Calculated properties

At the LDA level, a tetragonal ordered Hf₀.₅Ti₀.₅N(110) slab (space group P4/mmm, no. 123) (6.5-Å-thick slab) shows a mean distance to the nearest neighbour of 2.100 Å, a distance between the film's outermost nuclei of 4.472 Å and a shortest distance between two atoms of 1.981 Å. At the r2SCAN level, the (110) surface of Ge2N2O (space group Cmc21) (4.9 Å film) shows a mean distance to the nearest neighbour of 1.755 Å, a distance between the film's outermost nuclei of 3.277 Å and a shortest distance between two atoms of 1.729 Å. According to PBEsol, the (11-20) surface of BiSbTe (space group P3m1) (8.8 Å film) has a mean distance to the nearest neighbour of 2.901 Å, a distance between the film's outermost nuclei of 7.160 Å and a shortest distance between two atoms of 2.826 Å. According to r2SCAN, the (100) surface of anatase HfO2 (space group I41/amd) (6.0 Å film) has a mean distance to the nearest neighbour of 1.976 Å, a distance between the film's outermost nuclei of 4.648 Å and a shortest distance between two atoms of 1.916 Å. At the PBE level, a trigonal SrAl₂Si₂(101̄1) slab (space group P3̄m1, no. 164) (13.1-Å-thick slab) shows a mean distance to the nearest neighbour of 2.621 Å, a distance between the film's outermost nuclei of 12.45 Å and a shortest distance between two atoms of 2.401 Å. According to PBE+D3(BJ), a 2D slab of monoclinic TaSn₂S₅Se (space group Cm, no. 8) (layer number N = 1) has a mean distance to the nearest neighbour of 2.495 Å, a height between the outermost atoms of 3.049 Å, a lattice constant a of 6.419 Å and a lattice constant b of 11.05 Å. According to PBEsol, a tetragonal Hg₂MgS₂Se(100) slab (space group I4̄m2, no. 119) (6.3-Å-thick slab) has a mean distance to the nearest neighbour of 2.487 Å, a distance between the film's outermost nuclei of 4.710 Å and a shortest distance between two atoms of 2.390 Å. At the PBEsol level, a tetragonal ordered Cd₀.₅Zn₀.₅Te(110) slab (space group I4̄2d, no. 122) (6.7-Å-thick slab) shows a mean distance to the nearest neighbour of 2.624 Å, a distance between the film's outermost nuclei of 4.987 Å and a shortest distance between two atoms of 2.563 Å.